Calculated properties

cesium manganese telluride Cs$_2$MnTe$_2$ in Ibam / r2SCAN+rVV10 / site magnetic moment (max.) 4.33 μ_B / net magnetization 0.00 T / min(E$_{non}$-FM) − E$_{FM}$ -95 meV per magnetic atom
nickel thorium tin fluoride NiTh$_2$SnF$_4$ in R3m / DFT-HSE06 / magnetic moment per atom 0.00 μ_B/atom
Ta12O11 in I4/mmm / DFT-r2SCAN / E$_{form}$ -2.01 eV per atom
cesium iron selenide CsFeSe$_2$ in C2/m, (20-1) surface plane / r2SCAN+rVV10 / surface energy per unit area 0.20 J/m²
MnO2 in I4/m, transition: Néel / r2SCAN+U fit to orders / mean-field Néel temperature T_N from energy mapping 158 K / Weiss constant from a fit to ordered spin states -12 K / magnon band width W$_{mag}$ (fit to spin configurations) 34 meV / spin-wave velocity v$_{sw}$ from exchange constants fitted to different magnetic orders 5.2 km/s [observed: MnO2 (phase not stated): Curie-Weiss temperature = -480 K]
Ba2HfIrO6 in Fm-3m / DFT-r2SCAN / min(E$_{non}$-FM) − E$_{FM}$ 40 meV per magnetic atom
HoOCl in R-3m / r2SCAN+rVV10 / incompressibility 45 GPa
germanium diphosphide (GeP$_2$) in Pnma / DFT-r2SCAN / rigidity modulus 17 GPa / Young modulus 41 GPa